According to rVV10, a Pt-for-Sb substitution (3-fold site) in Sb2AsS2 (No. 12) (1 out of 12) has an energy of substitution of 0.96 eV.
At the DFT-r2SCAN level, a vanadium-for-Si substitution (site 2 of 2) in SiO2 (No. 15) (1 out of 18) shows a net spin magnetisation per cell of 1 μB and a maximum local spin moment of 0.790 μB.